Calculated properties

- In₃AlN₄ (#156): PBE θD from the mean sound velocity 428.7 K